Within DFT (r2SCAN), Ag6Zn2Al (C2/c) is found to have an ωp of 7.05 eV, an rms electron group velocity at EF of 11.6 ×10⁵ m/s, a resistivity–mean free path product (ρλ) of 11.9 ×10⁻¹⁶ Ω m², a minimum plasma frequency of 6.75 eV, an ωp,max of 7.50 eV and a ρ × λ (best axis) of 10.5 ×10⁻¹⁶ Ω m².
NaLiAg2Cl6 (C2/c) was studied in r²SCAN+rVV10, where its ωp equals 1.74 eV, its rms electron group velocity at EF equals 4.28 ×10⁵ m/s, its resistivity–mean free path product (ρλ) equals 78.1 ×10⁻¹⁶ Ω m², its minimum plasma frequency equals 0.20 eV, its ωp,max equals 2.98 eV and its ρ × λ (best axis) equals 27.2 ×10⁻¹⁶ Ω m².
Within DFT (r2SCAN), La2Co4GaGe3 (P-4m2) is found to have an ωp of 1.87 eV, an rms electron group velocity at EF of 1.82 ×10⁵ m/s, a resistivity–mean free path product (ρλ) of 28.4 ×10⁻¹⁶ Ω m², a minimum plasma frequency of 1.37 eV, an ωp,max of 2.08 eV and a ρ × λ (best axis) of 24.1 ×10⁻¹⁶ Ω m².
Within DFT (r2SCAN), Mg5RhPt6 (Immm) is found to have an ωp of 3.71 eV, an rms electron group velocity at EF of 4.77 ×10⁵ m/s, a resistivity–mean free path product (ρλ) of 18.4 ×10⁻¹⁶ Ω m², a minimum plasma frequency of 2.75 eV, an ωp,max of 4.61 eV and a ρ × λ (best axis) of 12.0 ×10⁻¹⁶ Ω m².